{"formula": "Heusler Co2MnSi", "sg": "Fm-3m", "case": "(110) surface", "xc": "r2SCAN", "surface energy [J/m2]": 2.41}
{"formula": "trigonal Al7 Mg2(2-1-11) surface", "sg": "P-31m, #162", "xc": "r2SCAN", "surface energy [J/m2]": 0.76}
{"formula": "tetragonal O1 Pb1 Pr2", "sg": "P4/nmm, #129", "xc": "vdW-DF-cx", "volume [Å³/atom]": 25.1}
{"formula": "tetragonal Ru1 Sb2 Zr5", "sg": "I4/mcm, #140", "xc": "PBEsol", "volume [Å³/atom]": 20.9}
{"formula": "Zn3Se2S", "sg": "Cmc21", "xc": "HSE06+D3", "volume [Å³/atom]": 21.2}
{"formula": "tetragonal Os2 Ta2 Tb1", "sg": "I4/mmm, #139", "xc": "PBEsol", "remark": "4f moments left out", "magnetic moment [μB/atom]": 0.00}
{"formula": "Ta5Rh", "sg": "Cmmm", "xc": "r2SCAN", "shear modulus [GPa]": 91, "Young's modulus [GPa]": 241}
{"formula": "triclinic Ca7 O32 Pd1 Zn24", "sg": "P1, #1", "xc": "B3LYP", "remark": "the magnetic order is undecided", "largest atomic moment [μB]": 1.12, "magnetisation [T]": 0.03}
{"formula": "hexagonal La5 Sb3", "sg": "P63/mcm, #193", "xc": "revTPSS", "volume [Å³/atom]": 32.4}
{"formula": "Hf5NiSn3", "sg": "P63/mcm", "xc": "r2SCAN", "density [g/cm³]": 11.89, "energy above competing phases [meV/atom]": 42, "cohesive energy [eV/atom]": 5.59, "states at Fermi level [per eV per atom]": 0.79}
{"formula": "tetragonal magnesium germanium diarsenide (MgGeAs2)", "sg": "I-42d, #122", "xc": "r2SCAN+rVV10", "binding energy of a hydrogen-like donor [meV]": 10.4, "orbital radius of a hydrogen-like donor [Å]": 57.9, "static permittivity that screens a point charge": 12.0}
{"formula": "hexagonal Fe1 Sb2 Sc6(21-30) surface", "sg": "P-62m, #189", "xc": "r2SCAN", "surface energy [J/m2]": 1.11}
{"formula": "wurtsalt ZnZrN2", "sg": "P3m1, #156", "xc": "G0W0@r2SCAN", "calculated band gap by G0W0 [eV]": 3.16}
{"formula": "hexagonal N1 Ti2 Zn1", "sg": "P63/mmc, #194", "xc": "LDA", "density [g/cm³]": 5.87, "energy above competing phases [meV/atom]": 52, "states at Fermi level [per eV per atom]": 0.51}
{"formula": "tetragonal Al2 Mn1 Ni1", "sg": "P4/mmm, #123", "xc": "r2SCAN", "shear modulus [GPa]": 77, "Young's modulus [GPa]": 188}
{"formula": "tetragonal Cr3 Ga2 Mn1", "sg": "P4mm, #99", "xc": "r2SCAN", "formation energy [eV/atom]": -0.09}